Calculated properties

Task: estimate the r2SCAN+rVV10 result for (dimethylamino)dimethyl(octyl)silane adsorbed on amorphous SiO₂ with 4.1 OH/nm² (2.90 nm² cell) (remark: crowded by its periodic images; one patch of a glass that a learned potential made; the slab has a lower form).
Answer: change in the cell's dipole moment on adsorption (positive if its positive end points outward) 0.39 e Å, zero-point correction to the adsorption energy 0.03 eV and harmonic entropy of adsorption (250 °C, 1 bar) -231 J/(mol K)

Q: What does r2SCAN+rVV10 give for HfI4 adsorbed on amorphous Si₃N₄ film surface with NH₂ and NH site densities of 4.3 and 4.3 nm⁻², respectively (1.16 nm² cell) (remark: includes a surface proton's move; one patch of a glass that a learned potential made; the slab has a lower form)?
A: The change in the cell's dipole moment on adsorption (positive if its positive end points outward) is -1.30 e Å, the zero-point correction to the adsorption energy is 0.07 eV and the harmonic entropy of adsorption (250 °C, 1 bar) is -205 J/(mol K).

Q: What does r2SCAN+rVV10 give for tetrakis(ethylmethylamido)hafnium adsorbed on clean molybdenum (110) surface (1.12 nm² cell) (remark: crowded by its periodic images)?
A: The change in the cell's dipole moment on adsorption (positive if its positive end points outward) is 1.11 e Å, the change in work function on adsorption is -1.83 eV, the zero-point correction to the adsorption energy is -0.02 eV and the harmonic entropy of adsorption (250 °C, 1 bar) is -291 J/(mol K).

Task: estimate the r2SCAN+rVV10 result for tetrakis(ethylmethylamido)hafnium adsorbed on amorphous WO₃ with 4.1 OH/nm² (model of the native oxide on W) (1.46 nm² cell) (remark: one patch of a glass that a learned potential made).
Answer: change in the cell's dipole moment on adsorption (positive if its positive end points outward) 0.68 e Å, zero-point correction to the adsorption energy 0.13 eV and harmonic entropy of adsorption (250 °C, 1 bar) -270 J/(mol K)

Q: What does r2SCAN+rVV10 give for MoO2Cl2 adsorbed on amorphous HfO2 with 6.7 OH per nm² (1.19 nm² cell) (remark: one patch of a glass that a learned potential made)?
A: The change in the cell's dipole moment on adsorption (positive if its positive end points outward) is -0.54 e Å, the zero-point correction to the adsorption energy is 0.04 eV and the harmonic entropy of adsorption (250 °C, 1 bar) is -198 J/(mol K).

Q: What does r2SCAN+rVV10 give for (dimethylamino)trimethylsilane adsorbed on Ru(0001) with O adatoms occupying 25% of the hcp hollow sites in a (2×2) array (1.01 nm² cell)?
A: The change in the cell's dipole moment on adsorption (positive if its positive end points outward) is 0.68 e Å, the change in work function on adsorption is -1.22 eV, the zero-point correction to the adsorption energy is 0.01 eV and the harmonic entropy of adsorption (250 °C, 1 bar) is -201 J/(mol K).

Q: What does r2SCAN+rVV10 give for (cyclopentadienyl)tris(dimethylamido)hafnium adsorbed on pristine TiN(100) (1.16 nm² cell) (remark: crowded by its periodic images)?
A: The change in the cell's dipole moment on adsorption (positive if its positive end points outward) is 0.20 e Å, the change in work function on adsorption is -0.34 eV, the zero-point correction to the adsorption energy is 0.13 eV and the harmonic entropy of adsorption (250 °C, 1 bar) is -293 J/(mol K).

Task: estimate the r2SCAN+rVV10 result for dichlorodimethylsilane adsorbed on clean tungsten (110) surface (1.13 nm² cell).
Answer: change in the cell's dipole moment on adsorption (positive if its positive end points outward) 0.94 e Å, change in work function on adsorption -1.51 eV, zero-point correction to the adsorption energy 0.00 eV and harmonic entropy of adsorption (250 °C, 1 bar) -157 J/(mol K)

Q: What does r2SCAN+rVV10 give for (tert-butyl)(dimethylamino)dimethylsilane adsorbed on amorphous Al₂O₃ with 7.2 OH/nm² (1.11 nm² cell) (remark: one patch of a glass that a learned potential made; the slab has a lower form)?
A: The change in the cell's dipole moment on adsorption (positive if its positive end points outward) is 0.22 e Å, the zero-point correction to the adsorption energy is 0.06 eV and the harmonic entropy of adsorption (250 °C, 1 bar) is -211 J/(mol K).

Q: What does r2SCAN+rVV10 give for HfCl4 adsorbed on clean platinum (111) surface (1.07 nm² cell) (remark: its electronic state is in doubt)?
A: The change in the cell's dipole moment on adsorption (positive if its positive end points outward) is -0.03 e Å, the change in work function on adsorption is 0.05 eV, the zero-point correction to the adsorption energy is 0.02 eV and the harmonic entropy of adsorption (250 °C, 1 bar) is -176 J/(mol K).

Task: estimate the r2SCAN+rVV10 result for tetrakis(dimethylamido)molybdenum adsorbed on bare C54-TiSi2(001) (1.57 nm² cell) (remark: the slab has a lower form).
Answer: change in the cell's dipole moment on adsorption (positive if its positive end points outward) 0.84 e Å, change in work function on adsorption -1.00 eV, zero-point correction to the adsorption energy 0.11 eV and harmonic entropy of adsorption (250 °C, 1 bar) -310 J/(mol K)

Q: What does r2SCAN+rVV10 give for AsH3 adsorbed on H/Si₀.₅Ge₀.₅(100)-(2×1) (two H per dimer, one on each atom) (1.22 nm² cell) (remark: one random arrangement of the alloy)?
A: The change in the cell's dipole moment on adsorption (positive if its positive end points outward) is 0.03 e Å, the zero-point correction to the adsorption energy is 0.03 eV and the harmonic entropy of adsorption (250 °C, 1 bar) is -118 J/(mol K).

Task: estimate the r2SCAN+rVV10 result for trihydrido(trimethylamine)aluminium adsorbed on bare Cu(111) (0.88 nm² cell).
Answer: change in the cell's dipole moment on adsorption (positive if its positive end points outward) 0.94 e Å, change in work function on adsorption -1.93 eV, zero-point correction to the adsorption energy 0.01 eV and harmonic entropy of adsorption (250 °C, 1 bar) -170 J/(mol K)

Task: estimate the r2SCAN+rVV10 result for aniline adsorbed on amorphous MoO3 with 4.1 OH per nm² (a model of molybdenum's native oxide) (1.46 nm² cell) (remark: an electron probably moves on adsorption; one patch of a glass that a learned potential made; the adsorbed molecule is an ion).
Answer: change in the cell's dipole moment on adsorption (positive if its positive end points outward) 0.72 e Å, zero-point correction to the adsorption energy 0.03 eV and harmonic entropy of adsorption (250 °C, 1 bar) -161 J/(mol K)

Q: What does r2SCAN+rVV10 give for MoOCl4 adsorbed on amorphous Ta₂O₅ with 4.7 OH/nm² (1.27 nm² cell) (remark: includes a surface proton's move; one patch of a glass that a learned potential made; the slab has a lower form)?
A: The change in the cell's dipole moment on adsorption (positive if its positive end points outward) is -0.87 e Å, the zero-point correction to the adsorption energy is 0.05 eV and the harmonic entropy of adsorption (250 °C, 1 bar) is -181 J/(mol K).